First-principles data

* Mo2Se5 (P3): r²SCAN+rVV10 enthalpy of formation -0.62 eV per atom
* rhombohedral CaMgTe2 (No. 166): diffusion Monte Carlo on cohesion (with LDA's fixed nodes, against r²SCAN+rVV10) ΔE_coh (DMC − DFT) -0.14 eV per atom
* Tl2O (P-3m1), (01-13) surface: r²SCAN+rVV10 surface energy per unit area 0.30 J m⁻²
* monoclinic C3Nb3Y (No. 8): DFT-r2SCAN net spin moment 0.00 μ_B/atom
* cubic FePd6Rh (111) surface (No. 225): DFT-r2SCAN surface energy per unit area 1.61 J m⁻²
* Pt3InAs5 (Pca21): r²SCAN+rVV10 crystal density 10.73 g/cm³, decomposition energy ΔEd (compound minus competing phases) 48 meV per atom, cohesive energy per atom 4.58 eV per atom, density of states at the Fermi energy 0.13 per eV per atom
* tetragonal B2Fe2Y (No. 139), double counting: fixed, bands: r2scan, kelvin: 600: r²SCAN+DMFT at 600 K with a fixed double counting, paramagnetic DMFT spectral gap in the paramagnetic state 0.0 eV, DMFT long-time local moment along one axis in the paramagnetic state, maximum over sites 0.64 μ_B, maximum root-mean-square z component of the instantaneous local moment in DMFT 1.83 μ_B
* rhombohedral InSbSn3 (11-23) surface (No. 160): r²SCAN+rVV10 surface energy per unit area 0.74 J m⁻²
* W2MoN5 (P63/mmc): DFT-r2SCAN (remark: the magnetic order is undecided) maximum local magnetic moment 0.43 μ_B, magnetic polarization J 0.00 T, magnitude of the spin polarization at the Fermi level 0.00 %
* trigonal MgMo2N4Sr (No. 164): DFT-r2SCAN net spin moment 0.00 μ_B/atom
* orthorhombic BaCo2O4 (No. 36): DFT-HSE06 calculated Eg 2.85 eV
* monoclinic CCuNbO5 (No. 4): r²SCAN+rVV10 net spin moment 0.00 μ_B/atom
* monoclinic CuO4Sc2 (No. 14): DFT-r2SCAN calculated Eg 1.50 eV
* trigonal AgNiO5Y2 (No. 143): r²SCAN+U volume per atom 13.3 A^3/atom
* NbFe6Al5 (P2/m): DFT-r2SCAN volume per atom 12.8 A^3/atom
* orthorhombic B4Mo4Rh (No. 47): DFT-r2SCAN crystal density 8.63 g/cm³, decomposition energy ΔEd (compound minus competing phases) 192 meV per atom, cohesive energy per atom 6.16 eV per atom, density of states at the Fermi energy 0.41 per eV per atom